{"compound": "Ag3RhHfO5", "space_group": "P-1", "method": "r2SCAN meta-GGA", "crystallographic density D_x [g/cm3]": 8.10, "decomposition energy ΔE_d (compound minus competing phases) [meV per atom]": 44, "cohesive energy [eV atom⁻¹]": 4.90}
{"compound": "B₅O₃N₃", "space_group": "Ama2", "method": "AFQMC on cohesion (against r2SCAN)", "AFQMC correction to E_coh [eV atom⁻¹]": -0.09}
{"compound": "Fe₂Ti₄N₃", "space_group": "P4/mmm", "method": "DFT (PBEsol)", "formation energy per atom [eV atom⁻¹]": -1.38}
{"compound": "Ni₅Zn", "space_group": "P-62m", "method": "r2SCAN meta-GGA", "net magnetization [μB per atom]": 0.44}